First-principles data

## RbCaI3 (space group Pnma)
DFT (PBEsol) results
calculated lowest direct bandgap: 3.364 eV

## orthorhombic SnSi$_{3}$CGe$_{3}$ (space group #38), -2% uniaxial strain along [010]
PET-OMat-S (machine-learned potential) results
cell volume per atom: 19.1 Å^3/atom

## SrSc2TiO6 (space group Imm2)
DFT (PBEsol) results
transverse sound velocity v$_{t}$ of the polycrystalline aggregate: 3.425 km/s
θ$_{D}$^el: 496.1 K

## tetragonal CrB (space group I41/amd), -1.5% uniaxial strain along [100]
CHGNet 0.3.0 (machine-learned potential) results
elastic strain energy: 0.814 meV per atom
axial stress under uniaxial loading (tensile positive): -2.041 GPa

## YPS4 (space group I-4), on the lattice of InPS4
HSE03 results
calculated electronic band gap: 2.89 eV

## hexagonal CrTiB (space group #189), on the lattice of TiCrP
DFT (PBE) results
mean nearest-neighbor separation: 2.403 Å
mean first-shell distance at the B site: 2.452 Å

## L12 PdCu$_{3}$
SevenNet-l3i5 (machine-learned potential) results
speed of sound (longitudinal, polycrystalline): 4.786 km/s
transverse sound velocity v$_{t}$ of the polycrystalline aggregate: 2.314 km/s
θ$_{D}$^el: 330.7 K
lab value: PdCu3 (Fm-3m): Debye temperature = 323 K (calorimetric, disordered)

## monoclinic GaAgSeTe (space group #9)
HSE06@PBE results
calculated electronic band gap: 1.14 eV

## orthorhombic CrYKO$_{3}$ (space group #44)
MACE-MPA-0 (machine-learned potential) results
remark: not the ground state
softest optical mode frequency at q = 0 (negative if unstable): -199.8 cm⁻¹

## CuPt-ordered GaInP$_{2}$ (space group #160), -2% biaxial strain in the (0001) plane
DFT (PBE) results
elastic strain energy: 9.024 meV per atom
average in-plane stress (tensile positive): -3.090 GPa

## monoclinic Au$_{3}$NaS$_{2}$ (space group #12)
HSE06@PBE results
calculated lowest direct bandgap: 1.987 eV

## AlSb (space group I-4m2)
PET-OMAD-S (machine-learned potential) results
remark: doubtful: the cell is unstable against strain in DFT
B$_{0}$: 64 GPa
lab value: AlSb (F-43m): bulk modulus = 58.1 GPa

## B1 SrTe
MACE-MPA-0 (machine-learned potential) results
cell volume per atom: 37.9 Å^3/atom

## ZrVN2 (space group P-6m2)
r²SCAN+rVV10 results
calculated electronic band gap: 0.00 eV

## BaSrZr2O6 (space group Fm-3m)
DFT (PBEsol) results
a: 8.317 Å
density: 5.811 g/cm³
mean nearest-neighbor separation: 2.252 Å

## orthorhombic YRbOSe (space group #25)
DFT (PBEsol) results
average electron effective mass: 0.38 m_e

## gray Se, +1% biaxial strain in the (0001) plane
DFT-LDA results
remark: doubtful: it relaxed to a cell whose proportions differ from the given one's by over 8%
hole effective mass m$_{h}$* harmonically averaged over directions: 0.186 m_e
elastic strain energy: 0.567 meV per atom
average in-plane stress (tensile positive): 0.413 GPa
lab value: unstrained Se (trigonal, P3121): hole mass = 1.4 m_e (density-of-states)

## Ba3CaV2O9 (space group P63/mmc)
PBE+U results
net magnetization: 0.00 μ_B/atom

## hexagonal MoN (space group #194), +0.8% biaxial strain in the (0001) plane
DFT (PBEsol) results
strain perpendicular to the (0001) plane: -0.445 %

## Hg2SSe (space group P4/mmm)
rVV10 results
enthalpy of formation: -0.04 eV per atom

## fluorite-type CuAl$_{2}$ (space group #225), at 10 GPa
DFT (PBEsol) results
a: 5.571 Å
density: 4.514 g/cm³
mean nearest-neighbor separation: 2.412 Å
shortest Cu–X distance (X in the first shell): 2.412 Å
longest Cu–neighbour distance in the first coordination sphere: 2.412 Å
volumetric strain: -7.740 %
lab value: CuAl2 (C16, I4/mcm) at ambient pressure: density = 4.357 g/cm³

## BiGe$_{2}$SbS$_{5}$, ultrathin sheet, +0.75% biaxial strain in its plane
DFT (r2SCAN) results
elastic strain energy: 0.941 meV per atom
mean in-plane 2D stress (positive = tensile): 1.349 N/m

## Ta5WN3 (space group Cm)
SCAN results
calculated electronic band gap: 0.00 eV

## tetragonal SnBaCs$_{2}$I$_{6}$ (space group #83), +0.5% biaxial strain in the (001) plane
HSE06@PBE results
calculated lowest direct bandgap: 2.203 eV